Within r2SCAN+rVV10, Ge2STe in R3m (at 2 GPa) is found to have a theoretical smallest direct gap of 0.515 eV.
tetragonal MnNi2Al3 in P4/mmm was studied in r2SCAN (remark: doubtful), where its bulk modulus B_0 equals 130 GPa.
Within MACE-MPA-0 (machine-learned potential), monoclinic CdInGaSe2Te2 in C2 (uniaxial [001] strain of +2.4%) is found to have a volume per atom of 32.7 Å3/atom.
tetragonal PdPtNi2 in P4/mmm was studied in r2SCAN, where its ΔH_f equals -0.05 eV/atom.
Within HSE12, cubic MgHfZn2 in Fm-3m is found to have a lowest zone-center optical phonon frequency (negative if imaginary) of 145.6 cm⁻¹.
Within LDA, tetragonal Na2AgNbO4 in I-42m (remark: doubtful: it includes the strain energy of another functional's geometry) is found to have a ΔH_f of -1.98 eV/atom.
MgAl2O4 spinel in Fd-3m was studied in MS-B86bl, where its theoretical energy band gap equals 5.69 eV.
monoclinic Zr8AgAuIn2 in C2/m (+2% (001) biaxial strain) was studied in PBEsol, where its lowest zone-center optical phonon frequency (negative if imaginary) equals 68.59 cm⁻¹.
Ni6Ga4AlSi in I4/mmm was studied in PBEsol, where its DOS within ~0.4 eV of E_F equals 0.402 states/eV per atom, its Voigt–Reuss–Hill shear modulus equals 53.74 GPa, its Hill-averaged Young's modulus equals 146.7 GPa, its elastic constant C11 equals 285.2 GPa, its elastic constant C12 equals 92.39 GPa and its elastic constant C13 equals 168.3 GPa.
Within PBEsol, rhombohedral BaSrPCl in R3m (remark: doubtful) is found to have an ε_∞ (isotropic average) of 5.780, an average lattice thermal conductivity at 300 K of 1.625 W/m·K, a κ_L perpendicular to c at 300 K of 2.038 W/m·K, a κ_L along the c axis at 300 K of 0.801 W/m·K, an isotopically pure lattice thermal conductivity κ_pure at 300 K, averaged over x, y and z of 1.633 W/m·K and a long-wavelength index of refraction (isotropic average) of 2.404.
Within r2SCAN, trigonal ordered Cs0.5Rb1.5KAs in P3m1 (pressurized to 3 GPa) is found to have a volume per atom of 35.5 Å3/atom.
Y2Cu6B in Fm-3m was studied in vdW-DF2, where its DOS within ~0.2 eV of E_F equals 0.648 states/eV per atom.
W4Ni3 in P6/mmm was studied in PET-OMat-S (machine-learned potential), where its elastic constant C44 equals 84.19 GPa, its ν (Hill average) equals 0.319, its aggregate compressional wave velocity V_P equals 5.086 km/s, its isotropic aggregate V_S equals 2.621 km/s and its Θ_D (elastic) equals 365.0 K.
Within PBEsol, cubic InSnSb in F-43m (remark: without LO-TO splitting) is found to have a highest phonon wavenumber at q = 0 (without LO–TO splitting) of 89 cm⁻¹.
Within PET-OMat-S+D3(BJ) (machine-learned potential), tetragonal ordered Ga0.4Al0.6Bi in I-4m2 is found to have a volume per atom of 32.3 Å3/atom.
Within LDA, cubic NiZnAs in F-43m is found to have a volume per atom of 14.2 Å3/atom.